First-principles data

InTlTeS₄ (space group I4̄, No. 82) was studied in r2SCAN, where its highest Γ-point phonon frequency of the simulation cell equals 338.0 cm⁻¹ and its energy of mixing ΔE_mix (reference states: In₂TeS₄ and Tl₂TeS₄, both in space group I4/m) equals 1.324 meV/atom.